formula, symmetry, system, functional, remark, result
Zr4Zn6AlSn5, Fmmm, -, DFT-LDA, doubtful: it includes the strain energy of another functional's geometry, formation energy from the elements -0.29 eV/atom
Zn5Sr, "P6/mmm, hexagonal", "Zr incorporated on the Sr sublattice (Zr(Sr)), 1 in 6", PET-OMat-S (machine-learned potential), -, substitutional energy 0.57 eV
W3TaSe6Te2, "P-6m2, hexagonal", "Nb incorporated on the W sublattice (Nb(W)) (next to 3 Se and 3 Te), 1 in 9", rVV10, -, D(E) averaged from about 0.4 eV below to about 0.4 eV above EF 0.375 states/eV per atom
CdAg2SiS4, "Pmn21, orthorhombic", "Pt incorporated on the Cd sublattice (Pt(Cd)), 1 in 4", MACE-MPA-0+D3(BJ) (machine-learned potential), -, substitutional energy 1.86 eV
Al4CuMo, "P4/mmm, tetragonal", "(101) surface, 13.5 Å film", vdW-DF3-opt1, "doubtful: the cells may differ in a second way, such as a distortion that only some of them made, so their differences needn't come from the stated change", electron work function 4.28 eV
BaSnS3, Pnma, "(001) surface, 14.5 Å film", MS0, -, theoretical minimum direct energy gap 1.542 eV
TaPt8, I4/mmm, "(001) surface, 7.8 Å film", r2SCAN+SOC, -, D(E) averaged from about 0.2 eV below to about 0.2 eV above EF 0.952 states/eV per atom
RbCs2AsF6, "Fm-3m, cubic", -, GGA-PBEsol, -, formation energy from the elements -2.53 eV/atom
K2NiF4-type dicalcium silicate, -, "Se incorporated on the O sublattice (Se(O)) (next to 2 Si), 1 in 20", HSE, -, substitutional energy 7.66 eV
Pd6Te5S, "R32, rhombohedral", -, r²SCAN, -, formation energy from the elements -0.32 eV/atom
InRh3, "I4/mmm, tetragonal", "(100) surface, 3.9 Å film", GGA-PBEsol, -, electron work function 4.73 eV
CoPdO2 delafossite, -, -, LDA+U, -, D(E) averaged from about 0.4 eV below to about 0.4 eV above EF 0.211 states/eV per atom